formula, symmetry, case, method, remark, highest zone-center phonon frequency [cm⁻¹]
BaCa2Ge2Sr, Pmn21, lattice parameters set to BaSrCa2Sn2 values, HSE, without LO-TO splitting, 164
Hf2Nb4CN5, P3m1, -, GGA-PBEsol, without LO-TO splitting, 653
SiTi, P4/mmm, lattice parameters set to TiAl values, rev-vdW-DF2, without LO-TO splitting, 268
AsB3PSb, Imm2, -, GGA-PBEsol, without LO-TO splitting, 722
Ga2Al2As3Sb, C2, -, PET-OMAD-S+D3(BJ) (machine-learned potential), without LO-TO splitting, 357
AsAuSr2, R3m, -, PET-MAD-S 1.6 (machine-learned potential), without LO-TO splitting, 159
BaN2Se2Sr4, C2/m, lattice parameters set to BaSr4N2S2 values, r²SCAN, without LO-TO splitting, 390
Ag2Mg3Rh, P4/mmm, -, HSE, without LO-TO splitting, 316